First-principles data

We ran optB86b-vdW on MnP-type IrSi [No. 62] and found that its electronic DOS in a window of about ±0.2 eV centered on the Fermi energy is 0.364 states/eV per atom.

We ran DFT-r2SCAN on B1 HfN and found that its electronic DOS in a window of about ±0.2 eV centered on the Fermi energy is 0.295 states/eV per atom and its mean carrier speed at the Fermi energy is 11.28 10⁵ m/s.

When Heusler TiCu₂Al is calculated with DFT-r2SCAN, the electronic DOS in a window of about ±0.2 eV centered on the Fermi energy is 0.394 states/eV per atom and the mean carrier speed at the Fermi energy is 5.396 10⁵ m/s.

When B2 RuZr [No. 221] is calculated with DFT-PBEsol, the electronic DOS in a window of about ±0.2 eV centered on the Fermi energy is 0.307 states/eV per atom, the mean carrier speed at the Fermi energy is 6.948 10⁵ m/s, the ħω_p (directional average) is 4.960 eV and the directionally averaged resistivity–mean free path product is 15.73 10⁻¹⁶ Ω m².